Na4PaHf3S8 [R-3m]; r²SCAN; mean Bader basin volume (Na): 8.9 Å³; mean Bader basin volume (Pa): 19.7 Å³; mean Bader basin volume (Hf): 13.6 Å³; mean Bader basin volume (S): 28.4 Å³
Rb₂PaB₂O₆ [R-3m, rhombohedral]; r²SCAN; mean Bader basin volume (Rb): 23.8 Å³; mean Bader basin volume (Pa): 17.7 Å³; mean Bader basin volume (B): 1.7 Å³; mean Bader basin volume (O): 16.6 Å³
Ba₄PAt₃ [Cmmm, orthorhombic]; r2SCAN+rVV10; mean Bader basin volume (Ba): 31.7 Å³; mean Bader basin volume (P): 45.1 Å³; mean Bader basin volume (At): 57.2 Å³
Al₄AgPt₃Y₂ [P-4m2, tetragonal]; r²SCAN; mean Bader basin volume (Y): 15.9 Å³; mean Bader basin volume (Pt): 33.7 Å³; mean Bader basin volume (Ag): 22.9 Å³; mean Bader basin volume (Al): 7.6 Å³
Ag₄Ca₂Sr [Immm, orthorhombic]; r²SCAN; mean Bader basin volume (Sr): 20.7 Å³; mean Bader basin volume (Ca): 16.3 Å³; mean Bader basin volume (Ag): 33.6 Å³
InSb₄Te₇ [P-3m1, trigonal]; r2SCAN+rVV10; mean Bader basin volume (In): 22.3 Å³; mean Bader basin volume (Sb): 25.9 Å³; mean Bader basin volume (Te): 37.2 Å³
Rh₂PtK₂O₆ [C2/m, monoclinic]; r²SCAN; mean Bader basin volume (K): 17.8 Å³; mean Bader basin volume (Pt): 13.5 Å³; mean Bader basin volume (Rh): 12.7 Å³; mean Bader basin volume (O): 12.2 Å³
titanium trialuminide (TiAl₃) [P6₃/mmc, hexagonal]; r²SCAN; mean Bader basin volume (Ti): 12.4 Å³; mean Bader basin volume (Al): 16.7 Å³
C₇H₄ONBr [P2₁, monoclinic]; r2SCAN+rVV10; mean Bader basin volume (C): 10.1 Å³; mean Bader basin volume (H): 5.8 Å³; mean Bader basin volume (O): 13.4 Å³; mean Bader basin volume (N): 15.6 Å³; mean Bader basin volume (Br): 34.3 Å³
CaAl6(SO4)4(OH)12 [R-3m]; r2SCAN+rVV10; mean Bader basin volume (Ca): 12.1 Å³; mean Bader basin volume (Al): 3.2 Å³; mean Bader basin volume (H): 1.7 Å³; mean Bader basin volume (S): 3.3 Å³; mean Bader basin volume (O): 13.9 Å³
δ′-Ti2N [I41/amd]; r²SCAN; mean Bader basin volume (Ti): 12.9 Å³; mean Bader basin volume (N): 11.9 Å³
Tl2CaCeSe4 [P2/m]; r2SCAN+rVV10; mean Bader basin volume (Tl): 30.9 Å³; mean Bader basin volume (Ca): 13.9 Å³; mean Bader basin volume (Ce): 19.8 Å³; mean Bader basin volume (Se): 34.7 Å³
V3Mo2Fe [P4/mmm]; r²SCAN; mean Bader basin volume (V): 10.8 Å³; mean Bader basin volume (Mo): 17.7 Å³; mean Bader basin volume (Fe): 15.2 Å³
Ni₃YGe₂ [C2/m, monoclinic]; r²SCAN; mean Bader basin volume (Y): 14.6 Å³; mean Bader basin volume (Ni): 13.5 Å³; mean Bader basin volume (Ge): 16.8 Å³
Pa₂SrSe₅ [I4/mcm, tetragonal]; r2SCAN+rVV10; mean Bader basin volume (Sr): 19.5 Å³; mean Bader basin volume (Pa): 19.9 Å³; mean Bader basin volume (Se): 29.2 Å³
RbLi₂I₃O₉ [P2₁/c, monoclinic]; r²SCAN; mean Bader basin volume (Rb): 26.1 Å³; mean Bader basin volume (Li): 3.1 Å³; mean Bader basin volume (I): 17.5 Å³; mean Bader basin volume (O): 17.5 Å³